bare NiSi(010), in the setting Pnma, whose b is the shortest axis, surface Si atom (bonded to 4 Ni and Si, and to Cl of the adsorbate; 0.1 Å above the adsorbate-free surface's top heavy atom) beside reacted SiMe2Cl2 (split into C2H6ClSi (on Ni and Si) and Cl (on Si)), coverage 0.89 per nm²
functional: RPBE ΔSCF on r2SCAN+rVV10 geometries
remark: its lab check passed, but had no case like this; the thin slab distorts; the surface is metastable, as it has a lower form; other products may be lower
core-level Si 2p3/2 binding energy (from the Fermi level, calibrated to one measured line): 99.93 eV
core-level Si 2p3/2 binding-energy shift (relative to the substrate's own line): 0.25 eV

p(2×2) asymmetric-dimer phase of clean Si0.5Ge0.5(100), surface Si atom (bonded to 3 Ge, and to Cl of the adsorbate; 0.5 Å below the adsorbate-free surface's top heavy atom) beside reacted HCl (split into Cl (on Si) and H (on Ge)), at a coverage of 0.82/nm²
functional: HSE06 ΔSCF on r2SCAN+rVV10 geometries
remark: one random arrangement of the alloy; other products may be lower
core-level Si 2p3/2 binding energy (from the vacuum level of the adsorbate-free surface, calibrated to one measured line): 105.02 eV
core-level Si 2p3/2 binding-energy shift (relative to the substrate's own line): 0.79 eV